[r2SCAN+rVV10] freestanding Hf0.5Zr0.5O2 membrane with (111) faces and 5 cation layers, derived from the polar oIII polymorph (Pca2_1), P ∥ c, alternating Hf/Zr planes, 1 NH3(ads)/45 Å² on each face (remark: the same calculation in HSE06 missed its lab check; sensitive to the arrangement of H; the k-mesh can miss a band edge): E_vac − E_VBM(bulk) at the positive polar surface = 5.30 eV, IE from the bulk valence band edge (P⁻ face) = 6.84 eV
[r2SCAN+rVV10] freestanding ZrO2 membrane with (011) faces and 8 cation layers, derived from the polar oIII polymorph (Pca2_1), c-axis polarization, per 38 Å² cell: 1 extra OH⁻ on the positive side, 1 extra H⁺ on the negative side (remark: not checked against measurements; sensitive to the arrangement of H; the k-mesh can miss a band edge): ionisation energy EI on the P+ side = 6.92 eV, ionization potential (IP) of the negative polar face = 5.78 eV, χ (P⁺ surface) = 3.10 eV, electron affinity of the negative polar surface = 1.96 eV, calculated band gap (counting any surface states) = 3.82 eV
[one-shot HSE06 on r2SCAN+rVV10 orbitals and geometries] freestanding (100)-oriented antipolar Pbca HfO2 thin film with a thickness of 3 cation layers, Miller indices referred to a 10.0 × 5.2 × 5.0 Å cell, clean surface (remark: not checked against measurements; it may have no barrier to the lower form; only metastable; the k-mesh can miss a band edge): higher of the two faces' vacuum levels minus the valence band edge energy = 8.05 eV, ionisation energy I measured to the lower of the slab's two vacuum levels = 7.80 eV, higher-vacuum-level-side electron affinity = 3.13 eV, EEA on the low-vacuum-level side of the slab = 2.89 eV, calculated band gap (counting any surface states) = 4.91 eV